Within r²SCAN ΔSCF, an O atom (of a hydroxyl; neighbours Ga at 1.89 Å (which has 4 O), Ga at 1.92 Å (4 O); H at 1.003 Å; 1.0 Å from the defect) at interstitial H (charge -1; as a hydroxyl; nearest metals Ga at 2.3 Å, In at 2.4 Å, Ga at 2.4 Å, Ga at 2.6 Å and In at 3.0 Å) in amorphous InGaZnO4 (remark: a learned potential made the glass; metals trap two of the electrons, and in HSE06 such forms are almost never as stable as charge +1; includes a lasting rearrangement of the glass; without the cell's charged background, about 0.2 eV higher per unit of positive charge) is found to have an O 1s BE shift vs. mean O BE of the defect-free film of 1.62 eV.